Calculated properties

When tetragonal intermetallic Nb₈In in I4/mmm, no. 139 is calculated with HSEsol, the density of states within about 0.2 eV of the Fermi level is 0.809 states/eV per atom.
We ran r²SCAN on the (101) surface of Ti5Ru4Zn in P4/mmm (9.0 Å film) and found that its density of states within about 0.2 eV of the Fermi level is 0.536 states/eV per atom.
We ran DFT-LDA on the (10-10) surface of Ni6Ge2Si in P-62m (5.6 Å film) and found that its density of states within about 0.2 eV of the Fermi level is 0.644 states/eV per atom.
When the (110) surface of ScZr2Co in Pnma (7.6 Å film) is calculated with GGA-PBEsol, the density of states within about 0.2 eV of the Fermi level is 1.300 states/eV per atom.